First-principles data

formula, case, method, remark, (+1/0) level's depth below the conduction band minimum [eV], (+1/0) level relative to the valence band maximum [eV]
substitutional N at the O site in amorphous InGaZnO4 quenched at 3 K/ps, O site originally coordinated by two Ga at 1.84 and 1.86 Å and one In at 2.20 Å, HSE06 hybrid DFT, "a learned potential made the glass; not checked against measurements, and a related check on crystals missed; a single hole may be bound too weakly; one site in one model; includes a lasting rearrangement of the glass", 1.25, 1.48